Calculated properties

## yttrium oxyorthogermanate (C2/c)
HSE06@PBE results
computed smallest direct gap: 5.754 eV

## PbCaNb2O6 (P4/mmm)
LDA results
density of states within about 0.2 eV of the Fermi level: 0.329 states/eV per atom

## Mg2GeSiN4 (Pc), uniaxial [100] strain of -0.8%
PET-MAD-S 1.6+D3(BJ) (machine-learned potential) results
volume: 11.0 Å³/atom

## CuCo2Ni (P3m1)
PBEsol results
mean Fermi velocity: 3.651 10⁵ m/s
spin polarisation near the Fermi level: -56.55 %
largest spin moment on one atom: 1.707 μB

## MgCdSn2O4 (Pm), at 4 GPa
PBE+D3(BJ) results
longest distance from Cd to its first shell of neighbours: 2.354 Å
change in volume: -6.795 %

## SnSi2O6 (C222), in the GeSi2O6 lattice
rSCAN results
remark: doubtful
hole mass (harmonic mean over directions): 2.095 m_e

## HfSeTe (P-6m2)
PBE results
remark: doubtful: it includes the strain energy of another functional's geometry
formation energy: -0.92 eV/atom

## RuCu2Al (R-3m), in the AgCu2Al lattice
PBE results
density of states within about 0.2 eV of the Fermi level: 0.677 states/eV per atom

## Hf3Nb3SnSb (R3)
PET-OMat-S (machine-learned potential) results
remark: without LO-TO splitting
highest zone-center phonon: 217 cm-1

## Hg3Zn2Se2Te3 (R3m)
PET-OMAD-S (machine-learned potential) results
formation energy: -0.26 eV/atom

## WSe3 (Pm-3m)
PBE results
volume: 30.2 Å³/atom

## BiSbS4 (P-6m2)
PBE+D3(BJ) results
density of states within about 0.2 eV of the Fermi level: 0.596 states/eV per atom

## Ga2AlPAs2 (I-4m2)
r²SCAN results
hole mass (harmonic mean over directions): 0.208 m_e

## CuSe3 (P4/mmm)
PBE+D4 results
volume: 20.9 Å³/atom

## Fe3Ni5 (Pmm2), +0.5% biaxial strain in the (001) plane
LDA results
density of states within about 0.2 eV of the Fermi level: 1.047 states/eV per atom
spin polarisation near the Fermi level: -64.34 %
largest spin moment on one atom: 2.594 μB

## B2 cesium bromide, +2.4% equibiaxial strain in (110)
PBE results
energy relative to the unstrained cell: 2.818 meV/atom
mean in-plane stress, positive in tension: 0.447 GPa

## MgCaO2 (R-3m), +2% equibiaxial strain in (11-20)
GLLB-SC results
hole mass (harmonic mean over directions): 1.207 m_e

## Ga5As4Sb (Cm), +3% uniaxial strain along [010]
PBEsol results
energy relative to the unstrained cell: 6.504 meV/atom
uniaxial stress, positive in tension: 2.829 GPa

## Pd2TeSe3 (P2_1)
PBEsol results
shortest distance from Se to its first shell of neighbours: 2.542 Å
longest distance from Se to its first shell of neighbours: 2.655 Å

## rutile hafnium oxide, uniaxial [110] strain of +3%
PBEsol results
lattice constant a: 4.907 Å
lattice constant c: 3.180 Å
density: 9.131 g/cm³
mean distance to the nearest neighbour: 2.086 Å
shortest distance from Hf to its first shell of neighbours: 2.075 Å
longest distance from Hf to its first shell of neighbours: 2.143 Å
experimental value: unstrained HfO2 (tetragonal, P42/nmc): density 10010 kg/m³

## W3Mo3Co7 (R3m), +3% uniaxial strain along [0001]
LDA results
density of states within about 0.4 eV of the Fermi level: 1.184 states/eV per atom
spin polarisation near the Fermi level: -3.36 %
largest spin moment on one atom: 0.762 μB

## K2AgGaCl6 (Fm-3m)
SevenNet-0 (machine-learned potential) results
formation energy: -1.38 eV/atom

## 2H-SiGe, uniaxial [0001] strain of -2.4%
MACE-MPA-0 (machine-learned potential) results
energy relative to the unstrained cell: 6.362 meV/atom
uniaxial stress, positive in tension: -3.885 GPa

## Ir2NiCoAl4 (Cmmm)
LDA results
density of states within about 0.2 eV of the Fermi level: 0.395 states/eV per atom